At the PBEsol level, the Ge2BiSbTe5 (010) surface [Cm] (12.3 Å film) shows an ionization potential of 4.75 eV.
In experiments on the (110) surface of GaAs (F-43m), the ionisation energy is 5.5 eV (zinc blende, single crystal, (110) face, cleaved in UHV). At the WC level, the (110) surface of zinc-blende GaAs [F-43m] (12.1 Å film) shows an ionization potential of 4.85 eV.
As measured, AgCl (Fm-3m) has an ionisation energy of 7.55 eV (UPS). At the PBE+D3 level, the rocksalt AgCl (001) surface [Fm-3m] (8.4 Å film) shows an ionization potential of 5.58 eV.
According to HSE06@PBE, the alpha-Al2O3 (0001) surface [R-3c] (6.6 Å film) has an ionization potential of 8.18 eV.
According to PBEsol, the ordered PbSe0.6Te0.4 (100) surface [C2/m] (6.4 Å film) has an ionization potential of 4.70 eV.
According to rev-vdW-DF2, a 2D form of Sn2Ge2SSe3 [Pm] (2 layers) (remark: doubtful) has an ionization potential of 3.59 eV.
According to PBE+D3(BJ), a sheet of Hf2ZrS6 [C2/m] (2 layers) has an ionization potential of 6.35 eV.
At the HSE06@PBE level, a (001)-oriented film of ordered Hf0.5Zr0.5O2 (about 8 Å thick ({101} on the underlying tetragonal axes), with Se for the outermost O) shows an ionization potential of 6.96 eV.